DFT results

Calculations on TiMoN2 (P-3m1) (on the lattice of HfMoN2) with DFT-LDA yield a mean nearest-neighbor separation of 2.196 Å and a mean distance between the titanium site and the 6 closest atoms of 2.188 Å.

Calculations on BaSrHf2O6 (Pm) (on the lattice of BaSrTi2O6) with DFT (PBEsol) yield a mean nearest-neighbor separation of 2.127 Å and a mean distance between the hafnium site and the 6 closest atoms of 1.973 Å.

Calculations on BaSrHfTiO6 (Pmm2) (-4.5% biaxial strain in the (001) plane, other dimensions held) with DFT-LDA yield a mean nearest-neighbor separation of 2.030 Å, a min. Hf–1NN distance of 1.966 Å and a distance from Hf to its farthest first-shell neighbor of 2.071 Å.

Calculations on O4SnTi (I4_1md) (using the GeTiO4 cell parameters) with DFT (PBE) yield a mean nearest-neighbor separation of 1.913 Å and a mean distance between the tin site and the 6 closest atoms of 1.996 Å.

With DFT (PBE), we obtain for Sr4PdO6 (R-3c) (on the lattice of Ca4PdO6) a mean nearest-neighbor separation of 2.177 Å and an average first-shell bond length around the Sr site of 2.497 Å.

With DFT (PBE), we obtain for Hf2O8SiZr (Cm) (using the Hf2ZrTiO8 cell parameters) a mean nearest-neighbor separation of 1.910 Å and a mean distance between the silicon site and the 8 closest atoms of 2.180 Å.

With DFT (r2SCAN), we obtain for tetragonal Cl6K2Sn (P4/mnc) ([001] axis strained by +3%, remaining dimensions unchanged) a mean nearest-neighbor separation of 2.641 Å, a min. Sn–1NN distance of 2.442 Å and a distance from Sn to its farthest first-shell neighbor of 2.469 Å.

With DFT (r2SCAN), we obtain for La2O7Zr2 pyrochlore ([001] axis strained by +4.5%, remaining dimensions unchanged) a mean nearest-neighbor separation of 2.195 Å, a min. O–1NN distance of 2.114 Å and a distance from O to its farthest first-shell neighbor of 2.376 Å.